First-principles data

## Ga4InRhY [P4/mmm, #123]
DFT (r2SCAN) results
bulk modulus: 94 GPa

## N8Na4NpPa3 [R-3m, #166]
DFT (r2SCAN) results
electron density of states mass: 6.3 m_e
effective density of conduction states at 300 K: 4e+20 per cm³
distance to the next conduction band of its spin: 0.03 eV
distance to the conduction bottom of the other spin: 0.48 eV
hole mass: 4.7 m_e
hole density of states mass: 2.6 m_e

## HfTiIrPd [F-43m]
DFT (r2SCAN) results
states at the Fermi level per eV per atom of its element (Hf 5d): 0.65
states at the Fermi level per eV per atom of its element (Ti 3d): 1.65
states at the Fermi level per eV per atom of its element (Ir 5d): 0.46
states at the Fermi level per eV per atom of its element (Pd 4d): 0.34

## I4InLiO12 [P-1, #2]
r2SCAN+rVV10 results
mean Bader charge (Li): 0.92 e
mean Bader charge (In): 2.07 e
mean Bader charge (I): 2.73 e
mean Bader charge (O): -1.16 e